Within PET-OMat-S (machine-learned potential), SrCr2As2 in I4/mmm (+2.4% uniaxial strain along [001]) (remark: doubtful: it relaxed to a cell whose proportions differ from the given one's by over 8%) is found to have a strain energy E_s of 1.740 meV atom⁻¹ and a uniaxial stress (tension positive) of 1.227 GPa.